r2SCAN ΔSCF on r2SCAN+rVV10 geometries predicts that a surface Hf atom (bonded to 6 O; 0.8 Å below the adsorbate-free surface's top heavy atom) beside intact adsorbed H2O2 on pristine monoclinic HfO2(001) (adsorbate coverage of 0.95 per nm²) (remark: its lab check passed, but had no case like this; the surface is metastable, as it has a lower form; at best metastable, as a reacted form is lower; a bond of the surface opens; less sure for a transition metal in a compound) has a Hf 4f7/2 binding energy shift relative to the substrate peak of -0.09 eV, an initial-state contribution to the Hf 4f7/2 core-level shift relative to the substrate peak of -0.25 eV and a final-state contribution to the Hf 4f7/2 core-level shift relative to the substrate peak of 0.16 eV.